According to optB88-vdW//rev-vdW-DF2, chlorine loss from adsorbed SiClOH (SiClOH* → SiOH* + Cl*) on the Mo/Si-terminated (110) slab of tetragonal MoSi2 (remark: not checked against measurements) has a reaction energy (each species adsorbed separately) of -0.21 eV.

According to rev-vdW-DF2, *CH3CNHCH → *CH3CNHC + *H over Ru(10-15) (remark: not checked against measurements) has a reaction energy (each species adsorbed separately) of -0.71 eV.